Computed values

Formula  Space group  System  Functional  N↑ − N↓ in the atom's Voronoi cell [electrons]
4H-CSi  P63mc  C_Si-Mg_Si pair, 4H polytype, charge -1, spin 1/2, on the quasi-cubic site of Si and the quasi-cubic site of Si, about C1 symmetry, nucleus: C with 4 C at 1.57 to 1.67 Å, part of the defect, 1.57 Å from the atom with the most spin  r²SCAN on HSE06 geometries  -0.006
baddeleyite-type HfO2  -  Y_Hf-Cu_i pair, charge +1, spin 1/2, about C1 symmetry, nucleus: Y with 7 O at 2.16 to 2.34 Å, part of the defect, 3.0 Å from the atom with the most spin  PBEsol on HSE06 geometries  -0.002